Compound; Space group; Case; Theory; Mean distance to the nearest neighbour [Å]; Distance between the film's outermost nuclei [Å]; Shortest distance between two atoms [Å]
GdKTe4; P4/nbm; (100) slab, 10.1 Å thick film; DFT (PBEsol); 2.983; 8.759; 2.799
Ag2Cu7; Immm; (001) surface, 12.5 Å film; DFT (r2SCAN); 2.530; 10.80; 2.492